crystal; system; theory; remark; Co 2p3/2 chemical shift referenced to the substrate's own Co 2p3/2 line [eV]
bare (0001)-oriented cobalt surface; "surface Co atom (bonded to 9 Co, and to N and 2 Si of the adsorbate; level with the adsorbate-free surface's top heavy atom) beside intact adsorbed trisilylamine, at a coverage of 1.19/nm²"; RPBE ΔSCF on r2SCAN+rVV10 geometries; "its lab check passed, but had no case like this; at best metastable, as a reacted form is lower; about the mean of a spin-split line"; -0.08